## skippenite (Bi$_2$TeSe$_2$)
r2SCAN+D4 results
theoretical density: 7.48 g/cm3
energy relative to competing phases: 41 meV per atom
experimental value: density 7.94 g/cm³ (skippenite, calculated from X-ray cell)

## Pd8InB (P-3m1)
PBEsol results
theoretical density: 11.27 g/cm3
energy relative to competing phases: 23 meV per atom
DOS(E$_F$): 0.71 per eV per atom